Simulation summary

| crystal | case | functional | remark | isotropic hyperfine coupling constant of ¹⁰⁷Ag [MHz] | axial component b of the ¹⁰⁷Ag hyperfine tensor (A∥ = A_iso + 2b) [MHz] |
|---|---|---|---|---|---|
| alpha-Al2O3 | Ag incorporated on the Al sublattice (Ag(Al)), charge -1, spin 1/2, about C1 symmetry, nucleus: Ag with 6 O at 2.02 to 2.31 Å, part of the defect and with the most spin | HSE06 hybrid DFT | transition-metal guests' couplings missed their lab check; the orbital term is left out, and may be large | 95.2 | -36.5 |